First-principles data

We ran r²SCAN on Y2PdAg (P4/mmm) and found that its Y 4d electron count per atom (filled states) is 2.1, its occupied Y 4d band center relative to the Fermi level is -2.09 eV, its Pd 4d electron count per atom (filled states) is 9.3, its occupied Pd 4d band center relative to the Fermi level is -3.35 eV, its Ag 4d electron count per atom (filled states) is 9.7 and its occupied Ag 4d band center relative to the Fermi level is -5.33 eV.